Q: What does RPBE//rev-vdW-DF2 give for SiBr3CH3* → SiBr3* + CH3* on W(110) (remark: the path may rise further; only an estimate, as no saddle converged; further bonds break past the saddle; the top lies below the separated reactants or products)?
A: The transition-state level on the energy profile, with the gas-phase reactant as zero is 0.36 eV.

Task: estimate the B2GP-PLYP-D3(BJ)//ωB97X-D3(BJ) result for the gas-phase dissociative ionization e⁻ + CF3SF5 → SF5 + CF3⁺ + 2 e⁻ (parent molecule: trifluoromethylsulfur pentafluoride) (remark: not checked against measurements).
Answer: thermochemical threshold at 0 K 11.70 eV

Q: What does transition-state theory on rev-vdW-DF2//r2SCAN+rVV10 give for the reaction O-H* + Hf(MeCp)2Me(OMe) → O-Hf(MeCp)2Me* + MeOH (Hf(MeCp)2Me(OMe) = methoxo(methyl)bis(methylcyclopentadienyl)hafnium) on Cu2O(100) with 5.6 bridging OH per nm² (a model of copper's native oxide) (1.43 nm² cell, gas at 10 Pa) (remark: this method missed its lab check on sticking probabilities)?
A: The log10 of the site-normalized net reaction rate in s⁻¹ at 150 °C, with competing channels neglected is -1.5, the log10 of the site-normalized net reaction rate in s⁻¹ at 250 °C, with competing channels neglected is -2.1, the log10 of the site-normalized net reaction rate in s⁻¹ at 350 °C, with competing channels neglected is -2.4 and the log10 of the site-normalized net reaction rate in s⁻¹ at 450 °C, with competing channels neglected is -2.7.

Q: What does r2SCAN+rVV10 give for Mo ad-cluster of 2 atoms on Ti(0001) (most favorable adsorption geometry found, cluster unreacted with the surface) (remark: this method missed its lab check; the slab's magnetism may be an artefact)?
A: The island binding energy per atom with respect to well-separated adatoms (> 0 if bound) is 0.44 eV, the reaction energy for cluster(N) → cluster(N−1) + isolated adatom, all adsorbed is 0.88 eV, the formation energy per atom relative to the bulk metal is 1.50 eV and the average binding energy per atom of the supported cluster, free-atom reference (positive = bound) is 4.49 eV.

Q: What does r2SCAN+rVV10 give for wz-AlN:Ca,Ta with 25% Ca and 12.5% Ta as percentages of all cation sites (zero stress, single Al30Ca12Ta6N48 SQS, lowest-energy unconstrained switching path found, 48 f.u. reversed) (remark: not checked against measurements)?
A: The switching barrier Eb is 52.3 meV per formula unit.

Q: What does HSE06 on r2SCAN geometries give for an In atom (bonded to 6 O at 2.11 to 2.42 Å) in amorphous In-Ga-Zn-O (In:Ga:Zn = 4:1:1) (defect-free quenched configuration #4) (remark: such values missed their lab check, which had only other elements; a learned potential made the glass)?
A: The ¹¹⁵In quadrupole coupling C_Q (eQV_zz/h) is -102 MHz.

Q: What does r2SCAN+rVV10 give for GaN with dual cation substitution by Ca (16.7%) and Hf (16.7%) in the layered-hexagonal (h-BN-type) phase, layers held planar (σ = 0, single SQS configuration, Ga32Ca8Hf8N48) (remark: not checked against measurements)?
A: The a lattice parameter is 3.497 Å and the lattice parameter c is 4.661 Å.

Task: estimate the r2SCAN+rVV10 result for the reaction N-H* + SiPh(OMe)3 → N-SiPh(OMe)2* + MeOH (first ligand exchange) on β-Si3N4(0001) with mixed NH2 (6.0 per nm²) and NH (6.0 per nm²) termination (1.50 nm² surface cell).
Answer: length of the newly formed Si-N bond in the product 1.68 Å